With r2SCAN+rVV10, we obtain for the reaction Si-O + HF → Si-F + H-O of one molecule with one Si-O bond in Si2N2O in non-crystalline form (for one representative 1.61 Å Si–O bond, attacked Si coordinated by 3 O and 1 N, leaving O by 2 Si, Si–O–Si angle 122°) (remark: a learned potential made the glass; other bonds change too; the highest of 2 saddles; the attacked bond doesn't fully break) a zero-point correction to the transition-state energy (relative to the free gas and the empty glass) of 0.01 eV.
Calculations on gaseous Zn(OtBu) (name: (tert-butoxo)zinc) with binary-encounter-Bethe (BEB) theory on Hartree-Fock orbitals with an ωB97M-V threshold (remark: not checked against measurements) yield a peak total electron-impact ionization cross section of 14.9 Å² and an electron energy at the peak of the ionization cross section of 80 eV.
Calculations on the dissociative step AlCl → Al + Cl with all species adsorbed on Al/Ir-terminated IrAl(110) with harmonic transition-state theory on r2SCAN+rVV10//rev-vdW-DF2 (remark: the same calculation in rev-vdW-DF2 missed its lab check on barriers) yield a log10 of the forward rate constant in s⁻¹ (200 °C) of -1.2, a log10 of the forward rate constant in s⁻¹ (300 °C) of 1.2, a log10 of the forward rate constant in s⁻¹ (400 °C) of 2.8, a log10 of the backward rate constant in s⁻¹ (300 °C, per site at unit coverages) of 11.3 and a log10 of the reaction probability per collision from the gas (300 °C) of 0.0.
With PBEsol on rescaled r2SCAN geometries, we obtain for an unsupported (110) film with a thickness of 1.42 nm, made of AlNi in Pm-3m (7 ML, T = 300 K, I ∥ [1-10]) (remark: not checked against measurements) a ballistic conductance per width (Fermi level shifted by -0.2 eV) of 15.4 G₀/nm, a ballistic conductance per width (Fermi level shifted by -0.1 eV) of 15.8 G₀/nm, a ballistic conductance per width (Fermi level shifted by +0.1 eV) of 17.7 G₀/nm and a ballistic conductance per width (Fermi level shifted by +0.2 eV) of 17.8 G₀/nm.
Calculations on CCH2CH2CCCHCHC adsorbed on Ru(0001) with rev-vdW-DF2 yield a shortest bond from adsorbate C to surface Ru of 2.00 Å and a longest C-C bond length within the adsorbate of 1.55 Å.
Calculations on Au-site Pb at the energy barrier top for 1/6[11-2] shear on (111) in Au in Fm-3m with RPBE on r2SCAN geometries (remark: not checked against measurements) yield a segregation energy (on the site nearest the fault plane, negative if bound) of -0.124 eV.
With RPBE, we obtain for a single platinum adatom on bare TiN(111) ending in Ti (remark: the same calculation in r2SCAN+rVV10 missed its lab check on barriers; the program warned about an electronic state; the slab's magnetism may be an artefact) a hopping diffusion barrier in the easiest direction of 0.234 eV.
With r2SCAN+rVV10, we obtain for the reaction C2H5* → C2H5(g) (desorption of a radical) at a surface Ga atom at the trench's edge on otherwise adsorbate-free β2(2×4) GaAs(001) (with a bare neighbouring As atom, 2.55 nm² surface cell) (remark: not checked against measurements) a desorption energy of 1.44 eV.
With DFT-LDA, we obtain for GaN in the NaCl (B1) structure containing 25% calcium and 12.5% tantalum on the metal sites (zero external stress, random alloy modelled by one Ga30Ca12Ta6N48 SQS) (remark: the same calculation in r2SCAN+rVV10 missed its lab check) an energy relative to the wurtzite phase of 237.4 meV per formula unit.
Calculations on an O atom (bonded to 1 In and 2 Ga; to 1 In, 1 Ga and 1 Zn without the defect; 2.82 Å from the defect) at interstitial H (charge -1; as H on metal; nearest metals Zn at 1.7 Å, In at 2.1 Å, Zn at 2.9 Å, Ga at 3.0 Å and In at 3.2 Å) in am-InGaZnO4 with HSE06 on r2SCAN geometries (remark: such values missed their lab check; a learned potential made the glass; usually not the lowest form at this charge; includes a lasting rearrangement of the glass) yield a quadrupole coupling C_Q of ¹⁷O of 4.45 MHz.
Calculations on the gas-phase dissociative ionization e⁻ + Mo(NtBu)(NMe2) → Mo(NMe2) + NtBu⁺ (rearranged) + 2 e⁻ with B2GP-PLYP-D3(BJ)//ωB97X-D3(BJ) (remark: not checked against measurements) yield a thermochemical threshold energy at 0 K of 11.08 eV.
With r²SCAN, we obtain for rock salt GaN with Zn on 6.25% of the cation sites and Mo on 2.08% of the cation sites (stress-free, one quasi-random Ga44Zn3MoN48 cell) (remark: the same calculation in r2SCAN+rVV10 missed its lab check) an energy relative to the wurtzite phase of 874.5 meV per formula unit.